DFT results

1. KNbH3 (space group Pm-3m, cubic): RPBE (remark: doubtful: it includes the strain energy of another functional's geometry) E_f 0.3 eV/atom
2. TaNb3P4 (space group Pm): AM05 (remark: doubtful: it includes the strain energy of another functional's geometry) E_f -0.4 eV/atom
3. HgSnSTe (space group P4/mmm, tetragonal): DFT (LDA) E_f -0.2 eV/atom
4. CaCdSn (space group P-62m): WC (remark: doubtful: it includes the strain energy of another functional's geometry) E_f -0.6 eV/atom
5. ordered AgCl0.5Br0.5 (space group Imma, orthorhombic): DFT (LDA) (remark: doubtful: it includes the strain energy of another functional's geometry) E_f -0.4 eV/atom
6. Ta2NbVO10 (space group Pmm2, orthorhombic): DFT-PBE (remark: doubtful: it includes the strain energy of another functional's geometry) E_f -2.6 eV/atom
7. SnSeTe (space group P3m1, trigonal): DFT (LDA) E_f -0.2 eV/atom
8. RuCoAl (space group I4mm, tetragonal): DFT-PBEsol (remark: doubtful: it includes the strain energy of another functional's geometry) E_f -0.2 eV/atom
9. Na3CrF7 (space group Cm, monoclinic): PBE+U E_f -2.9 eV/atom
10. ordered Mg0.75Zn0.25S (space group Cm, monoclinic): PET-OMAD-S (machine-learned potential) E_f -1.3 eV/atom
11. Mg2Cu (space group P6222, hexagonal): PET-OMat-S (machine-learned potential) E_f -0.1 eV/atom [measured: Mg2Cu (Fddd): formation enthalpy = -6.95 kcal/mol (298 K)]
12. Hf2VTiN4 (space group Cmmm, orthorhombic): DFT-PBE E_f -1.5 eV/atom